Q: What does r2SCAN on HSE06 geometries give for Au on Hf's site in HfZrO4 (Pc) (polar orthorhombic phase, Hf and Zr in alternate (001) planes, charge -2, spin 1/2, about C1 symmetry, nucleus: Zr with 7 O at 2.05 to 2.23 Å, 3.44 Å from the atom with the most spin)?
A: The net unpaired spin inside the atomic Voronoi polyhedron is 0.000 electrons.

Task: estimate the r2SCAN+rVV10 result for a short-circuited TiN(111)/HfO2(001)/TiN(111) capacitor with a polar Pca2_1 film and Ti-terminated electrodes (8 cation planes thick, rock-salt TiN strained to fit the film, abrupt single-domain model, polarization counted from cubic fluorite, with 1 O removed for each outermost cation at its top interface, polarized toward the top interface) (remark: not checked against measurements).
Answer: normal component of the zero-field polarization for the geometry of the film's central layers, measured from centrosymmetric cubic fluorite 47.8 μC/cm², D-field in the middle of the film 45.9 μC/cm², through-thickness strain in the middle of the film relative to bulk strained to the same in-plane lattice 0.2 % and mean out-of-plane polar cation–anion off-centring in the bulk material 0.29 angstrom

Task: estimate the r2SCAN+rVV10 result for the reaction O-AlMeCl* + H2O → O-AlMe(OH)* + HCl (co-reactant's ligand exchange; following O-H* + AlMe2Cl → O-AlMeCl* + CH4; the grafted Al is bonded to one O and one OH of the surface) on α-cristobalite SiO2(101) with a single-silanol surface concentration of 4.9 × 10¹⁴ cm⁻² (1.63 nm² cell) (remark: includes a rearrangement of the surface).
Answer: vibrational zero-point contribution to the adsorption energy ΔE_ads in the pre-reaction complex 0.11 eV

Q: What does r2SCAN + one-dimensional multiphonon theory with HSE06 coupling give for a Ga self-interstitial in GaP (net spin 1 μB at charge 0 and 0 μB at charge -1) (remark: one charge is never the lowest (negative U); from an extrapolated curve; such values missed their lab check badly, and real capture can be far faster)?
A: The direct NMP electron capture cross section, 300 K, charge state 0 is 5.3e-15 cm².

Q: What does optB88-vdW//rev-vdW-DF2 give for the reaction MoBr* + H* → Mo* + HBr* on Si-terminated hexagonal MoSi2(10-11) (remark: the same calculation in rev-vdW-DF2 missed its lab check; the saddle is mainly another motion than the bond's breaking)?
A: The activation barrier from reactants adsorbed at infinite separation is 2.46 eV.

Task: estimate the LAK on r2SCAN geometries result for a Zn atom (bonded to 4 O; 3.76 Å from the defect) at interstitial H (charge -1; as H on metal; nearest metals Zn at 1.8 Å, In at 2.0 Å, Zn at 2.0 Å, Ga at 3.1 Å and Zn at 3.6 Å) in amorphous multicomponent oxide with In, Ga and Zn cations in a mole ratio of 1:3:2 (remark: such values missed their lab check; a learned potential made the glass; usually not the lowest form at this charge; includes a lasting rearrangement of the glass).
Answer: C_Q (e²qQ/h) of ⁶⁷Zn 14.5 MHz

Q: What does rev-vdW-DF2 give for the reaction RhCl(CO)* → RhCl* + CO* on Si-terminated MnP-type RhSi(011) (axes b < a < c) precovered with 15.2 Si per nm² (1.58 nm² cell) (remark: this method missed its lab check on clean surfaces' barriers; the surface itself rearranges; the barrier may be too high, as the path starts above the reactants' lowest state)?
A: The reverse reaction barrier with respect to separately adsorbed products is 0.69 eV.

Q: What does r2SCAN+rVV10 give for polar orthorhombic Hf0.5Zr0.5O2 (space group Pca2_1) with 6.25% of the cations replaced by Ga and 6.25% by P (stress-free, one quasi-random Hf14Zr14Ga2P2O64 cell)?
A: The average clamped static dielectric constant is 24.0, the static k value along the long a-axis at fixed strain is 19.7, the static dielectric tensor component ε_22 at constant strain is 24.1 and the ε_33^S (static, polar axis c) is 28.2.

Task: estimate the LAK on r2SCAN geometries result for GaAs (F-43m) with Hg on 6.25% of the Ga sites (1.4×10²¹ cm⁻³) (periodic array of neutral dopants, at the undoped r2SCAN lattice, no spin-orbit coupling) (remark: not checked against measurements).
Answer: VBM shift upon doping, with host-core alignment 0.262 eV, band-unfolding weight of the VBM state 85 %, percentage contribution of mercury to the valence band maximum (VBM) 7.2 %, host-core-aligned shift of the conduction band minimum (CBM) with doping 0.077 eV, retained spectral weight at the conduction band minimum (CBM) 97 % and CBM weight on Hg 1.5 %

Task: estimate the r2SCAN on r2SCAN+rVV10 geometries result for one Ne atom in amorphous Sc2O3 network (at one cell's lowest site, centred 2.08 Å from the nearest atom of the undisturbed glass, closest contact Ne to O 2.56 Å) (remark: not checked against measurements; a learned potential made the glass; bonds of the glass change).
Answer: incorporation energy relative to the isolated gas species (negative if bound) 0.43 eV

Task: estimate the r²SCAN result for a Ga atom (bonded to 4 O; 3.89 Å from the defect) at an O vacancy holding one H (charge -1; as H on metal; the missing O was bonded to 3 In and 1 Zn; nearest metals In at 2.1 Å, In at 2.1 Å, In at 2.4 Å, Zn at 2.4 Å and Zn at 3.0 Å) in amorphous form of InGaZnO4 (remark: such values missed their lab check; a learned potential made the glass; it may ionize in a larger cell; metals trap two of the electrons, and in HSE06 such forms are almost never as stable as charge +1).
Answer: gallium-71 quadrupolar coupling C_Q 10.4 MHz and quadrupolar asymmetry 0.58

Task: estimate the r2SCAN on r2SCAN+rVV10 geometries result for the reaction Zr-O + NH3 → Zr-NH2 + H-O of one molecule with one Zr-O bond in amorphous Zr2Al2O7 (at one 2.03 Å bond picked for a low transition state and for a low product, with the attacked Zr bonded to 7 O, and the leaving O to 1 Al and 2 Zr at angles of 104° and 129° to the bond) (remark: barely checked against measurements; a learned potential made the glass; other bonds change too; probably about 0.2 eV too low, to judge by coupled cluster on molecules; the search is unsure in glasses with a metal; includes the molecule's move from another atom, where it may react more easily; the attacked bond doesn't fully break).
Answer: barrier to reaction from the molecule's energetically most favourable state beside the bond 1.41 eV

Task: estimate the RPBE result for diffusion of the pair of substitutional S and a vacancy on Si sites in bulk fluorite NiSi2 (remark: not checked against measurements).
Answer: activation energy for migration 1.36 eV

Task: estimate the G0W0 from r2SCAN + r2SCAN relaxation energies result for Re incorporated on the Zr sublattice in Pb2ZrTiO6 (R3m) (remark: spin-orbit coupling matters here, and is left out; less sure for a partly filled d or f shell; a charge may not be stable; the host's gap is unsure; not converged with the cell's size; not checked against measurements).
Answer: (3+/2+) level relative to the valence band maximum 2.02 eV and (2−/3−) level relative to the valence band maximum 3.51 eV

Task: estimate the GGA-PBEsol result for the band of the Ge-P stretch of PH2 bonded to Ge (one mode per cell) at the reacting site after the step PH3(g) → PH2* + H* (at two bonded surface atoms (bare Ge and bare Ge)) on otherwise hydrogen-terminated Si(110) surface (1.3 nm² cell) (remark: not checked against measurements; the product may have lower forms; rough, from few k-points).
Answer: in-plane infrared intensity I_x + I_y per cell 0.7 km/mol

Task: estimate the transition-state theory on rev-vdW-DF2//r2SCAN+rVV10 result for the etch step (*N)3Si(NH2) + HCl(g) → (*N)2SiCl(NH2) + *NH (HCl breaking the Si-N back bond) on β-Si3N4(10-10) with 4.5 NH2 and 4.5 NH per nm² (1.32 nm² cell) (remark: r2SCAN+rVV10 missed its lab check on barriers; a higher saddle may lie on the way; a proton is already shared or passed in the adsorbed state; the saddle covers only a later part of the step).
Answer: log10 of the rate constant in s⁻¹ for reaction from the adsorbed state at 25 °C -23.6, log10 of the rate constant in s⁻¹ for reaction from the adsorbed state at 250 °C -8.1 and log10 of the rate constant in s⁻¹ for reaction from the adsorbed state at 600 °C 0.2

Task: estimate the r²SCAN result for a Ga atom (bonded to 4 O; 3.03 Å from the defect) at an O vacancy (charge 0; the missing O was bonded to 1 Ga and 3 Zn; nearest metals Zn at 1.4 Å, Zn at 1.8 Å, Zn at 1.9 Å, Ga at 3.0 Å and Zn at 3.4 Å) in amorphous Ga-Zn oxide (Ga:Zn = 1:5) (remark: such values missed their lab check; a learned potential made the glass; includes a lasting rearrangement of the glass).
Answer: gallium-71 quadrupolar coupling C_Q 26.0 MHz and quadrupolar asymmetry 0.29

Q: What does r2SCAN+rVV10 give for the reaction WF6 → WF5* + F* (dissociative adsorption) on bare Nb(110) surface (1.23 nm² cell) (remark: a structure isn't fully relaxed; other bonds change too)?
A: The Bader partial charge of the reacting tungsten atom at the transition state is 2.05 e and the Bader partial charge of the reacting fluorine atom at the transition state is -0.77 e.

Q: What does rev-vdW-DF2 give for the reaction 1/3 Pt(s) + CH3CH2I(g) → 1/3 PtI3(s) + 3/4 C(s) + 5/4 CH4(g) (remark: not checked against measurements)?
A: The reaction energy (electronic) is -1.06 eV, the reaction Gibbs energy at 200 °C with all gaseous species at partial pressures of 1 bar is -1.07 eV, the reaction Gibbs energy at 300 °C with all gaseous species at partial pressures of 1 bar is -1.07 eV and the reaction Gibbs energy at 400 °C with all gaseous species at partial pressures of 1 bar is -1.06 eV.

Task: estimate the HISS + transition-state theory with a kT/h prefactor result for the •Ga≡N3 defect near the SiO2/GaN(1-100) interface (0.7 Å into the GaN from interface 2, total charge +1, reaction: Ga-H + H on an anion → bare Ga + H2) (remark: one path at one site in one model; not checked against measurements).
Answer: log10 of the reverse-reaction rate per second with zero-point vibrational energy correction, 125 °C 8.9 and log10 of the reverse-reaction rate per second with zero-point vibrational energy correction, 400 °C 10.8

Task: estimate the HSE06 ΔSCF on r2SCAN geometries result for a Zn atom (with a share of the trapped electrons; neighbours O at 1.95, 2.03 and 2.05 Å; nearest metal Ga at 2.41 Å; 2.92 Å from the defect) at an O vacancy holding one H (charge -1; as H on metal; the missing O was bonded to 2 Ga and 2 Zn; nearest metals Zn at 1.3 Å, Ga at 1.9 Å, Ga at 2.4 Å, Zn at 2.5 Å and Zn at 2.9 Å) in amorphous multicomponent oxide with In, Ga and Zn cations in a mole ratio of 1:1:4 (remark: not checked against measurements; a learned potential made the glass; metals trap two of the electrons, and in HSE06 such forms are almost never as stable as charge +1; without the cell's charged background, about 0.2 eV higher per unit of positive charge).
Answer: XPS chemical shift ΔE_b of the Zn 2p level relative to its mean in the defect-free film -0.15 eV

Q: What does HSE give for Pt incorporated on the Al sublattice in AlN (charge -1, spin 1, about Cs symmetry, nucleus: Al with 4 N at 1.85 to 1.91 Å, 3.03 Å from the atom with the most spin)?
A: The aluminum-27 nuclear quadrupole coupling eQV_zz/h is -4.69 MHz, the η_EFG is 0.79, the net unpaired spin inside the atomic Voronoi polyhedron is 0.003 electrons, the atomic s spin population ρ_s (PAW sphere) is -0.001 electrons, the p-orbital spin population in the atom's PAW sphere is -0.001 electrons and the atomic d spin population ρ_d (PAW sphere) is 0.001 electrons.

Task: estimate the detailed balance with unit sticking on RPBE//rev-vdW-DF2 result for Ni(acac)2 adsorbed on Al-terminated NiAl(100) (acac: acetylacetonate) (remark: the same calculation in rev-vdW-DF2 missed its lab check on binding energies).
Answer: log10(k_des/s⁻¹) at 200 °C -19.4, log10(k_des/s⁻¹) at 300 °C -12.2 and log10(k_des/s⁻¹) at 400 °C -7.3

Task: estimate the HSE06 on r2SCAN geometries result for a Zn atom (bonded to 4 O at 1.96 to 2.05 Å) in amorphous multicomponent oxide with In, Ga and Zn cations in a mole ratio of 2:1:2 (defect-free, quenched sample 7) (remark: such values missed their lab check; a learned potential made the glass).
Answer: C_Q (e²qQ/h) of ⁶⁷Zn -16.6 MHz

Q: What does HSE give for Sc on Hf's site next to Ta on Hf's site in HfO2 (Pca21) (charge +1, spin 1/2, about C1 symmetry, nucleus: Hf with 7 O at 2.03 to 2.26 Å, 2.24 Å from the atom with the most spin) (remark: the electron may be partly the host's own; the isotropic part lacks core polarization)?
A: The ¹⁷⁷Hf HFC principal value A_ii (lowest in magnitude) is -14.3 MHz, the ¹⁷⁷Hf HFC principal value A_ii (second largest in magnitude) is -15.1 MHz and the ¹⁷⁷Hf principal hyperfine coupling constant (largest in magnitude) is -15.3 MHz.

Task: estimate the r2SCAN ΔSCF result for an O atom (neighbours In at 2.08 Å (which has 5 O), In at 2.12 Å (5 O), In at 2.15 Å (6 O); 3.88 Å from the defect) at an O vacancy (charge 0; the missing O was bonded to 3 In; nearest metals In at 1.6 Å, In at 1.7 Å, In at 2.0 Å and In at 3.8 Å) in amorphous In-Zn oxide (In:Zn = 5:1) (remark: not checked against measurements; a learned potential made the glass).
Answer: XPS chemical shift ΔE_b of the O 1s level relative to its mean in the defect-free film -0.72 eV

Task: estimate the rev-vdW-DF2//r2SCAN+rVV10 result for the etch step (*Ge)2GeF2 + HF(g) + HF(g) → (*Ge)GeF3 + *GeH + HF(g) (HF breaking the Ge-Ge back bond, with a second HF as the proton's relay; once the site has reacted with 1 HF) on H-Ge(100) surface (2×1, 1 H on each dimer atom) (1.28 nm² cell) (remark: r2SCAN+rVV10 missed its lab check on barriers; a lower path may exist).
Answer: E_act (adsorbed reactants → TS) 2.02 eV, energy of the transition state with respect to the infinitely separated reactants 1.15 eV and reverse activation energy relative to the adsorbed products 1.42 eV

Q: What does r²SCAN give for Zn at the Cu(001)/TiN(001) coincidence interface (substituting on the most open Cu site, one solute atom per 0.83 nm², matched at 13:9 surface cells, rotated by 33.7°, TiN strained by 1.5% and 1.5%) (remark: not checked against measurements; an idealized interface, with no sites tried inside the TiN)?
A: The energy change on moving the solute from a substitutional site in bulk Cu to the segregation site is -0.13 eV.

Q: What does HSE06+D3(BJ) give for an O vacancy near the interface of amorphous Al2O3 on monolayer MoS2 (1.5 Å into the amorphous Al2O3 from interface 1, at a site bonded to 3 Al) (remark: one site in one model; one charge is only metastable; a charge may be bound only by the small cell; this method missed its lab check)?
A: The (+1/0) charge transition level above the VBM of monolayer MoS2 is 2.23 eV, the ε(+1/0) below the CBM of monolayer MoS2 is -0.11 eV, the Fermi level above the amorphous Al2O3 VBM at which charge states +1 and 0 have equal formation energy is 2.84 eV and the E_CBM(a-Al2O3) − ε(+1/0) is 2.60 eV.

Task: estimate the binary-encounter-Bethe (BEB) theory on G0W0 levels//ωB97X-D3(BJ) result for gaseous InMe2 (name: dimethylindium) (remark: not checked against measurements).
Answer: ⟨σ_ion v⟩ for Maxwellian electrons at kT_e = 2 eV 8.4e-16 m³/s, ⟨σ_ion v⟩ for Maxwellian electrons at kT_e = 3 eV 4.5e-15 m³/s, ⟨σ_ion v⟩ for Maxwellian electrons at kT_e = 5 eV 2.2e-14 m³/s and ⟨σ_ion v⟩ for Maxwellian electrons at kT_e = 10 eV 9.3e-14 m³/s

Q: What does ωB97M-V/C-PCM//B3LYP-D4 give for aqueous-phase scission of the zinc–sulfur bond in Zn(OH)(H2O)2-SH (a molecular model for ZnS) by HF (3 further explicit waters, etchant at 1 mol/L, a path on which the metal first binds the new group) (remark: this method missed its lab check; includes the metal's uptake of water; the metal may hold too few waters)?
A: The Gibbs free energy of association of the separated reactants into the reactant complex at 25 °C is -41.7 kJ mol⁻¹, the G(TS1) − G(separated reactants) for Zn–F formation at 25 °C is -23.5 kJ mol⁻¹, the intermediate free energy referenced to the free reactants (bond not yet broken, entering group other than water bonded to the metal, 25 °C) is -49.3 kJ mol⁻¹, the Gibbs free energy change ΔG on going from the separated reactants to the second TS (Zn–S scission) at 25 °C is 16.2 kJ mol⁻¹ and the product-complex free energy at 25 °C, referenced to the free reactants is -4.3 kJ mol⁻¹.

Q: What does LC-ωPBE-D3(BJ)/SMD//B3LYP-D4 with no outer waters give for the cathodic half-reaction [AsO3(C6H5O2)]²⁻ + 2 H⁺ + 2 e⁻ → [AsO(C6H4O2)(OH)]²⁻ + H2O in aqueous medium (ligand, in any protonation state: catecholate) (remark: the same calculation in ωB97M-V/SMD missed its lab check; the method's mean absolute error on like measurements is 0.44 V)?
A: The standard half-cell reduction potential versus SHE is 0.17 V.